HSE06 (partly with r²SCAN force constants) + T-matrix and Boltzmann transport gives Au at the In position in GaInO4Zn (R3m, no. 160) (ordered model, charge +2, no free-carrier scattering, 1e20 defects/cm³) (remark: the same calculation in r2SCAN missed its lab check on dopants that give free carriers; the defect's scattering is probably a little low; the change in the bonds probably reaches beyond the atoms calculated; the real, disordered material conducts heat much less well) a defect contribution to the mean phonon scattering rate at 0.5 THz of 0.037 ns⁻¹, a defect contribution to the mean phonon scattering rate at 1 THz of 0.57 ns⁻¹, a defect contribution to the mean phonon scattering rate at 1.5 THz of 3.2 ns⁻¹ and a defect contribution to the mean phonon scattering rate at 2 THz of 12 ns⁻¹.